Computed values

Compound & System & Theory & Remark & Result \\
\hline
amorphous In-Ga-Zn oxide (In:Ga:Zn = 1:3:6) & O atom (bonded to 1 In and 3 Zn; 2.85 Å from the defect) at an O vacancy (charge +2; the missing O was bonded to 3 In and 1 Zn; nearest metals Zn at 2.4 Å, In at 2.4 Å, In at 2.5 Å, In at 2.7 Å and In at 2.9 Å) & LAK on r²SCAN geometries & such values missed their lab check; a learned potential made the glass; includes a lasting rearrangement of the glass & ¹⁷O C_Q -1.98 MHz \\
gas-phase ligand exchange Rh(EtCp)(cod) + Al(CH3)3 → Rh(CH3)(cod) + Al(EtCp)(CH3)2 & cod: 1,5-cyclooctadiene & transition-state theory with Eckart tunneling on PW6B95-D3(BJ)//ωB97X-D3(BJ) & not checked against measurements & base-10 logarithm of the limiting high-pressure rate constant k_∞ in cm³ molecule⁻¹ s⁻¹ at 100 °C -28.7; base-10 logarithm of the limiting high-pressure rate constant k_∞ in cm³ molecule⁻¹ s⁻¹ at 200 °C -24.3; base-10 logarithm of the limiting high-pressure rate constant k_∞ in cm³ molecule⁻¹ s⁻¹ at 300 °C -22.2; base-10 logarithm of the limiting high-pressure rate constant k_∞ in cm³ molecule⁻¹ s⁻¹ at 400 °C -21.1 \\
bixbyite yttrium oxide & complex of calcium incorporated on the yttrium sublattice and nitrogen incorporated on the oxygen sublattice, charge +1, spin 1/2, on the Y site with 6 O at a mean 2.28 Å, about C1 symmetry, nucleus: Y with 5 O at 2.21 to 2.33 Å and 1 N at 2.61 Å, 2.61 Å from the atom with the most spin & r²SCAN on HSE06 geometries & - & N↑ − N↓ in the atom's Voronoi cell 0.015 electrons \\
SiH2Cl–H bond-breaking step SiH3Cl* → SiH2Cl* + H* on Si-terminated t-MoSi2(112) with 4.0 N(CH3)2 nm⁻² preadsorbed & slab cell with a surface area of 1.24 nm² & r²SCAN+rVV10//rev-vdW-DF2 & not checked against measurements & ΔE_rxn (species adsorbed separately) -0.55 eV \\